DFT results

At the r2SCAN meta-GGA level, hexagonal Nb4AlC3 (P6_3/mmc, hexagonal) shows a nearest-neighbour bond length d(Nb–C) of 2.17 Å and a nearest-neighbour bond length d(Nb–Al) of 2.90 Å.
According to r2SCAN+U, a rhombohedral GaCr(BO3)2(11-20) slab (R-3, rhombohedral) (O-terminated, with 2 O beneath, from the bulk band edges) has a valence band maximum below the vacuum level of 7.55 eV.
At the r2SCAN meta-GGA level, a neutral v_O center in monoclinic NdPO4 (P2_1/c, monoclinic) (site 4e at 0.41 0.21 0.12, O-rich) shows a formation energy before geometry optimization of 5.40 eV and a change in total magnetic moment excluding 4f moments of 0.0 μB.
At the r2SCAN with HSE06 band edges level, an Al_Sn center in tetragonal rutile SnO2 (remark: further charges may be stable) shows an unpaired electron number in the q = +1 state of 0.00, an unpaired electron number in the q = 0 state of 1 and an unpaired electron number in the q = -1 state of 0.00.
At the r2SCAN meta-GGA level, the (010) surface of Ge5Si11 (P1) (ending in Ge over Ge, Si and Si, from the bulk band edges) shows a valence band maximum below the vacuum level of 4.74 eV.
According to HSE06 hybrid DFT, an orthorhombic V2O3(011) slab (Iba2, orthorhombic) (VO2-terminated, with V2O2 beneath, from the bulk band edges) has an electron affinity (EA) of 2.76 eV.
At the r2SCAN+rVV10 level, a triclinic C5H10N7NaO2(010) slab (P-1, triclinic) (terminated by H (out of CH), with CN, H, half a layer of N, C, CH, H, N, H, C, C (out of CH) and H beneath) shows an average surface stress (fxx + fyy)/2 (positive in tension) of 0.0 N/m.
According to r2SCAN meta-GGA, the (100) surface of Mg2NiIr5B2 (P4/mbm) (ending in B over Ir) has a work function of 5.20 eV.
At the r2SCAN on a learned potential's paths level, vacancy-mediated barium self-diffusion in orthorhombic Ba2MgIr4Ge4 (Cmcm, orthorhombic) (path: the easiest) shows an activation barrier for hopping of 0.86 eV.
At the HSE06 hybrid DFT level, an O_P-O_P pair in 3C-GaP shows a total spin moment for q = +2 of 0 μB and a total spin moment for q = -2 of 0 μB.
According to r2SCAN+rVV10 with HSE06 band edges, a Si_Ga center in monoclinic Cu3Ga3Te4Se2 (C2, monoclinic) (site 4c at 0.12 1.0 0.86, in the growth that favours it most) has an E_f(q = +1, EF = E_VBM) of 0.14 eV, an E_f(q = 0, EF = E_VBM) of 1.32 eV and an E_f(q = -1, EF = E_VBM) of 2.64 eV.
At the r2SCAN+rVV10 level, the (100) surface of Ba2MgHfSe5 (Cmc21) (ending in Ba2MgHfSe5 over Ba2MgHfSe5, from the bulk band edges) shows an electron affinity (EA) of 3.76 eV.